SOGGA predicts that ScTiAg4 (P4/mmm) has an electronic density of states near the Fermi level (within about 0.2 eV) of 0.444 states/eV per atom, a spin polarisation of the electronic states near the Fermi level of 15.54 % and a largest local magnetic moment (spin contribution) of 0.418 Bohr magnetons. DFT-PBEsol predicts that MnCdSe<sub>2</sub> (Cm, monoclinic) (-1.6% (001) biaxial strain) has a largest local magnetic moment (spin contribution) of 4.114 Bohr magnetons, a strain energy of 3.283 meV/atom and a mean in-plane normal stress in the tension-positive convention of -1.252 GPa. optB86b-vdW gives AlNiCoTi (P4/nmm, tetragonal) (remark: doubtful: it includes the strain energy of another functional's geometry) a relative energy vs. F-43m ordering of 71.85 meV/atom. DFT-HSE06 gives CrSrO<sub>2</sub> (P4/mmm, tetragonal) (-1% (100) biaxial strain) a largest local magnetic moment (spin contribution) of 3.426 Bohr magnetons, a strain energy of 2.348 meV/atom and a mean in-plane normal stress in the tension-positive convention of -2.603 GPa. DFT-r2SCAN gives PdNiPt<sub>5</sub>Si<sub>2</sub> (I-4m2, tetragonal) (+1% (001) biaxial strain) a unit cell dimension a of 3.927 Å, a cell parameter along the c axis of 18.60 Å, a crystallographic density D<sub>x</sub> of 13.86 g/cm³, a mean distance to the closest neighbouring atom of 2.433 Å, a shortest Si–neighbor distance in the first coordination shell of 2.386 Å and a longest Si bond length in the first coordination shell of 2.416 Å. r²SCAN0 predicts that Al<sub>4</sub>In<sub>2</sub>As<sub>5</sub>Sb (P3m1, trigonal) (-0.5% (0001) biaxial strain) has a theoretical minimum direct band gap of 2.115 eV. DFT-PBEsol predicts that AgCdGaTe3 (Cc) (remark: doubtful: it relaxed to a cell whose proportions differ from the given one's by over 8%) has a theoretical E<sub>g</sub> of 0.05 eV. HSE06+BSE predicts that GeSiO<sub>4</sub> (Fdd2, orthorhombic) (+3% [001] uniaxial strain) has an E<sub>b</sub> (lowest direct exciton) of 1.260 eV and a 589 nm refractive index with excitonic contributions included of 1.619. MS2 gives MoFe<sub>2</sub> (P6<sub>3</sub>/mmc, hexagonal) (-0.75% (11-20) biaxial strain) an electronic density of states near the Fermi level (within about 0.4 eV) of 1.013 states/eV per atom, a spin polarisation of the electronic states near the Fermi level of -0.36 % and a largest local magnetic moment (spin contribution) of 1.526 Bohr magnetons. r²SCAN+D3(BJ)-ATM gives Rb2SiSb2 (Ibam) (-0.5% biaxial strain in the (010) plane) a strain energy of 0.300 meV/atom and a mean in-plane normal stress in the tension-positive convention of -0.254 GPa. SG4 gives Ru<sub>2</sub>BaGe<sub>2</sub> (Fddd, orthorhombic) (+3% (010) biaxial strain) an electronic density of states near the Fermi level (within about 0.2 eV) of 0.299 states/eV per atom. rSCAN predicts that Hg<sub>5</sub>S<sub>3</sub>Se<sub>2</sub> (Cm, monoclinic) (remark: doubtful: it includes the strain energy of another functional's geometry) has a heat of formation of -0.22 eV atom⁻¹. DFT (LDA) predicts that Ta2MoSi2C5 (P3m1) (P3m1 order with 43% unlike pairs) has an electronic density of states near the Fermi level (within about 0.4 eV) of 0.437 states/eV per atom. DFT-r2SCAN predicts that Co<sub>4</sub>WTa (P-3m1, trigonal) has a heat of formation of 0.06 eV atom⁻¹. MS-PBEl predicts that 1T-vanadium ditelluride (P-3m1, trigonal) (spins antiparallel between neighbouring (10-11) planes) has a magnetic moment of 0.00 μ_B/atom. MACE-MPA-0 (machine-learned potential) gives Cd<sub>4</sub>NiLa<sub>2</sub>Ge<sub>2</sub> (I4/mmm, tetragonal) a polycrystalline shear modulus in the Voigt-Reuss-Hill approximation of 28.47 GPa, a Young's modulus (Voigt–Reuss–Hill average) of 71.92 GPa, a C<sub>11</sub> of 92.62 GPa, a C<sub>12</sub> of 37.94 GPa, a C<sub>13</sub> of 29.77 GPa and a C<sub>33</sub> of 77.90 GPa.